Calculated properties

Task: estimate the DFT-r2SCAN result for an Ag-on-Pd substitution in PdPb<sub>2</sub> (No. 140) (1 in 8) (remark: doubtful: it includes the strain energy of another functional's geometry).
Answer: ΔE<sub>sub</sub> 0.66 eV

Task: estimate the PET-OMat-S+D3(BJ) (machine-learned potential) result for a Sn-on-Sb substitution in Na<sub>3</sub>Sb (No. 63) (under -1.2% of biaxial strain in the (11-20) plane, 1 in 8).
Answer: ΔE<sub>sub</sub> 1.37 eV

Q: What does DFT-PBEsol give for a Ga-on-Ge substitution in ordered Ge<sub>0.75</sub>Si<sub>0.25</sub>O<sub>2</sub> (No. 148) (1 in 6)?
A: The ΔE<sub>sub</sub> is 0.72 eV.

Q: What does vdW-DF-cx give for S substituting for Se in Hg4Te3Se (P-43m) (1 in 4) (remark: doubtful: it includes the strain energy of another functional's geometry)?
A: The ΔE<sub>sub</sub> is -0.04 eV.

Task: estimate the MACE-MPA-0 (machine-learned potential) result for a vanadium-on-Ti substitution in TiSi<sub>2</sub>TaC<sub>4</sub> (No. 156) (1 in 4).
Answer: ΔE<sub>sub</sub> 0.50 eV

Task: estimate the PET-MAD-S 1.6 (machine-learned potential) result for an Al-on-Si substitution (next to 2 Ni and 4 Pt) in Pt<sub>3</sub>NiSi<sub>4</sub> (No. 6) (1 in 16).
Answer: ΔE<sub>sub</sub> -0.70 eV

Q: What does PET-OMat-S (machine-learned potential) give for a Fe-on-Rh substitution (12-fold site) in Rh<sub>3</sub>Si<sub>2</sub> (No. 164) (1 in 18)?
A: The ΔE<sub>sub</sub> is 1.23 eV.

Q: What does PET-OMAD-S (machine-learned potential) give for a Li-on-Au substitution in Ti<sub>6</sub>IrAu (No. 200) (1 in 4)?
A: The ΔE<sub>sub</sub> is 2.88 eV.